Simulation summary

Bi₂Ba₂O₇ (Imma), Bi-on-Ba antisite defect, site 4a at 0 0 0, in equilibrium with the phases into which the crystal would decompose by r2SCAN with HSE06 band edges (remark: further charges may be stable; Its formation energy is below zero at every Fermi level, so either the crystal takes up this defect in bulk, or a competing phase that would limit it isn't listed) => energy of defect formation with the Fermi level at the gap centre -0.97 eV
Np₃O₈ (Cmmm) by r2SCAN => NN Np–O separation 2.05 Å
La2Ni15In2 (R-3m) by r2SCAN + SOC => mL(La) with spins along the c direction -0.007 μ_B, orbital contribution to the La magnetic moment with spins oriented along the a axis -0.008 μ_B
alpha-VNaO₃ by r2SCAN0 => formation enthalpy -2.50 eV per atom; vs lab value: formation enthalpy -1191.6 kJ/mol, or -2.47 eV/atom (monoclinic, 298 K)
IrCoTa (C2/m) by r2SCAN => EFG asymmetry (Ta) 0.10, Vzz at the Ir nucleus -7.82 ×10²¹ V/m², EFG asymmetry (Ir) 0.48
ZnAuLa (Pnma) by r2SCAN => Vzz at the Au nucleus 31.7 ×10²¹ V/m², EFG asymmetry (Au) 0.02
Au₂Pt₂La₅ (Cmce), Au-197 Mossbauer data by r2SCAN => ΔEQ(Au) 1.91 mm/s, Vzz at the Au nucleus 15.7 ×10²¹ V/m², EFG asymmetry (Au) 0.97
Fe₃Co₅Li₈O₁₆ (P2/m) by r2SCAN+U => computed band gap Eg 1.69 eV
MgMn2O4 (I41/a) by r2SCAN + SOC => mL(Mn) with spins along the c direction 0.001 μ_B, orbital contribution to the Mn magnetic moment with spins oriented along the a axis -0.012 μ_B
SrFeAs₂O₈ (C2/m) by r2SCAN + SOC => iron orbital moment m_orb for the [−0.11 0.08 1] spin direction 0.004 μ_B, iron orbital moment m_orb for the [−0.01 1 −0.05] spin direction 0.003 μ_B
PtCoLa₂C (P4/mmm) by r2SCAN => Vzz at the Pt nucleus 2.36 ×10²¹ V/m², EFG asymmetry (Pt) 0.31
Ga₂Au₂Se₃S (C2) by r2SCAN => u_rms(Au) along a at 298 K 0.146 Å, root mean square displacement (RMSD) of Au along the crystallographic b axis at 298 K 0.139 Å, rms vibrational amplitude of gold in the c direction at 298 K 0.177 Å, u_rms(Ga) along a at 298 K 0.122 Å, root mean square displacement (RMSD) of Ga along the crystallographic b axis at 298 K 0.110 Å, rms vibrational amplitude of gallium in the c direction at 298 K 0.125 Å
Cu2CdSiTeS3 (Cm) by r2SCAN => u_rms(Cu) along a at 298 K 0.130 Å, root mean square displacement (RMSD) of Cu along the crystallographic b axis at 298 K 0.130 Å, rms vibrational amplitude of copper in the c direction at 298 K 0.130 Å, u_rms(Cd) along a at 298 K 0.116 Å, root mean square displacement (RMSD) of Cd along the crystallographic b axis at 298 K 0.125 Å, rms vibrational amplitude of cadmium in the c direction at 298 K 0.132 Å
NaPr(SeO4)2 (P-1), at 300 K by r2SCAN => median heat-carrier MFP 10 nm, median phonon scattering time for heat-carrying modes 3.9 ps
Al₃PtSc₃Si₂ (P6̄2m) by r2SCAN => Vzz at the Pt nucleus -2.64 ×10²¹ V/m², EFG asymmetry (Pt) 0.00
MgTiIrGa (F-43m), electrons by HSE06 + SOC => Seebeck coefficient at 900 K and a carrier concentration of 1e+18 cm⁻³ -836 uV/K, Seebeck coefficient at 900 K and a carrier concentration of 1e+19 cm⁻³ -665 uV/K, Seebeck coefficient at 900 K and a carrier concentration of 1e+20 cm⁻³ -468 uV/K, Seebeck coefficient at 900 K and a carrier concentration of 1e+21 cm⁻³ -276 uV/K
Mn2Rh3Ir3 (Pmmm) by r2SCAN + SOC => magnetic anisotropy constant K 4.89 MJ/m³, E_MAE 1.7 meV per magnetic atom
amorphous Si3N4, Cr on Si's site by HSE06 (remark: this method missed its lab check in oxides; a learned potential made the glass) => trap level σ over sites (vertical transition +1 → 0, energies from Ev) 1.01 eV
Pt₂Co (I4₁/amd) by r2SCAN + SOC => magnetic anisotropy constant K -0.91 MJ/m³, E_MAE -0.24 meV per magnetic atom
IrAgNaCl₆ (P3̄1c) by r2SCAN => unsigned on-site spin magnetic moment (Ir, w/ SOC) 0.10 μ_B, total spin moment M_spin with spin–orbit coupling (SOC) 0.25 μB per formula unit
RbDyO₂(101̄4) (R3̄m) deposited on bismuth stannate (110) (Fd3̄m) by r2SCAN+rVV10 with HSE06 band edges (remark: 4f levels left out) => CBO (film − the substrate) 2.08 eV
Hf2Hg (I4/mmm) by r2SCAN => Vzz at the Hf nucleus 9.79 ×10²¹ V/m², Hf NQCC (absolute value) 798 MHz, highest Hf NQR frequency 171 MHz, Vzz at the Hg nucleus -11.9 ×10²¹ V/m², EFG asymmetry (Hg) 0.00
Ce(111) on Mo2C(101) (ζ-Fe2N structure) by r2SCAN+rVV10 (remark: this method failed its lab check) => reversible work per unit area to separate the interface into two free surfaces 3.55 J m-2, work of adhesion (lesser of the work of separation and twice the metal surface energy) 2.87 J m-2, equilibrium wetting angle θeq 0 degrees
La2MnCuAs2O2 (P-4m2) by r2SCAN + SOC => magnetic anisotropy constant K -0.12 MJ/m³, E_MAE -0.11 meV per magnetic atom
ZnFe₂Hf₃ (P4/mmm) by r2SCAN + SOC => orbital contribution to the Fe magnetic moment with spins oriented along the a axis 0.020 μ_B
GeO (Pca21), Mg on Ge's site by r2SCAN+rVV10 with HSE06 band edges (remark: further charges may be stable) => (0/2-) defect level above the top of the valence band 1.90 eV, (0/2-) defect level below the bottom of the conduction band 0.81 eV
MnTaB₃ (Cmcm) by r2SCAN + SOC => mL(Ta) with spins along the c direction -0.009 μ_B, mL(Mn) with spins along the c direction 0.034 μ_B
C₁₂H₁₀Cl₂N₂Zn (P1̄) by r2SCAN+rVV10 shifted to the HSE06 gap => Abbe number Vd 6.8
CaHfIrO6 (P-31c), 193Ir Mössbauer spectrum by r2SCAN => ΔEQ(Ir) 0.10 mm/s, Vzz at the Ir nucleus 0.61 ×10²¹ V/m², EFG asymmetry (Ir) 0.31
ZnCuSc₃ (Cmcm) by r2SCAN => AU 0.29
CsPtS₂O₈ (P1̄) by r2SCAN => centroid of the phonon DOS 464 cm^-1, Debye temperature ΘD based on the mean phonon frequency ⟨ω⟩ 890 K, largest gap in the phonon spectrum 202 cm^-1, phonon zero-point energy EZP 86.3 meV/atom, heat capacity per unit mass at constant volume and 298 K 0.386 kJ/(kg K)
Ni₃Cs₄O₆ (P1̄) by r2SCAN+U => μ0M 0.089 T